## α-LiBO₂ (010) surface, 4.4 Å film
DFT-r2SCAN results
ionization energy: 7.78 eV